formula  system  theory  remark  result
Ca + Ba system (two neutral atoms in free space)  lowest state found, E(AB) − E(A) − E(B)  scalar-relativistic MP2  not checked against measurements  interaction energy (1.6 Å apart) 25.74 eV; interaction energy (1.8 Å apart) 14.18 eV; interaction energy (2 Å apart) 8.217 eV; interaction energy (2.2 Å apart) 5.177 eV
O + Sn system (two neutral atoms in free space)  lowest state found, E(AB) − E(A) − E(B)  scalar-relativistic PBE0  not checked against measurements  interaction energy (0.5 Å apart) 817.8 eV; interaction energy (0.6 Å apart) 456.5 eV; interaction energy (0.7 Å apart) 267.0 eV; interaction energy (0.8 Å apart) 162.5 eV; interaction energy (0.9 Å apart) 101.8 eV; interaction energy (1 Å apart) 64.08 eV
Cr + Fe system (two neutral atoms in free space)  lowest state found, E(AB) − E(A) − E(B)  scalar-relativistic r²SCAN  not checked against measurements  interaction energy (0.2 Å apart) 11441.0 eV; interaction energy (0.25 Å apart) 6944.9 eV; interaction energy (0.3 Å apart) 4443.9 eV; interaction energy (0.35 Å apart) 2998.5 eV; interaction energy (0.4 Å apart) 2119.4 eV; interaction energy (0.45 Å apart) 1535.5 eV
an isolated pair of neutral H and In atoms  lowest electronic state found, relative to the separate atoms  scalar-relativistic CCSD(T)  not checked against measurements  interaction energy (0.25 Å apart) 647.4 eV; interaction energy (0.3 Å apart) 440.2 eV; interaction energy (0.35 Å apart) 305.5 eV; interaction energy (0.4 Å apart) 215.6 eV; interaction energy (0.45 Å apart) 155.0 eV; interaction energy (0.5 Å apart) 113.6 eV
an isolated pair of neutral Ne and Cr atoms  lowest electronic state found, relative to the separate atoms  scalar-relativistic CCSD(T)  not checked against measurements  interaction energy (0.125 Å apart) 11703.5 eV; interaction energy (0.15 Å apart) 8490.7 eV; interaction energy (0.2 Å apart) 4844.2 eV; interaction energy (0.25 Å apart) 3017.4 eV; interaction energy (0.3 Å apart) 2023.8 eV; interaction energy (0.35 Å apart) 1429.8 eV
an isolated pair of neutral N and Pt atoms  lowest electronic state found, relative to the separate atoms  scalar-relativistic r²SCAN  not checked against measurements  interaction energy (0.5 Å apart) 831.7 eV; interaction energy (0.6 Å apart) 456.7 eV; interaction energy (0.7 Å apart) 252.5 eV
Y + Cd system (two neutral atoms in free space)  lowest state found, E(AB) − E(A) − E(B)  scalar-relativistic Hartree-Fock  not checked against measurements  interaction energy (0.3 Å apart) 11050.7 eV; interaction energy (0.35 Å apart) 7576.9 eV; interaction energy (0.4 Å apart) 5296.6 eV; interaction energy (0.45 Å apart) 3741.8 eV; interaction energy (0.5 Å apart) 2730.5 eV; interaction energy (0.6 Å apart) 1568.5 eV
Be + Ru system (two neutral atoms in free space)  lowest state found, E(AB) − E(A) − E(B)  scalar-relativistic LDA  not checked against measurements  interaction energy (0.4 Å apart) 721.1 eV; interaction energy (0.45 Å apart) 517.0 eV; interaction energy (0.5 Å apart) 379.4 eV; interaction energy (0.6 Å apart) 215.8 eV; interaction energy (0.7 Å apart) 127.2 eV; interaction energy (0.8 Å apart) 74.83 eV